Calculated properties

Formula & System & Functional & Remark & Transition level above valence band of amorphous InGaZnO4 (+4/+3) [eV] \\
\hline
O vacancy with added N near the amorphous SiO$_{2}$/amorphous InGaZnO$_{4}$ interface & depth in a-InGaZnO$_{4}$ = 2.2 Å, relative to interface 2 & TASK & one site in one model; a metastable level in HSE06; the glass itself may hold the carrier; the passivant doesn't stay bonded at the defect; the defect moves or rebonds away from this site; includes a wider rearrangement of the stack; an unsure charge correction; the same calculation in HSE06 missed its lab check & 0.76 \\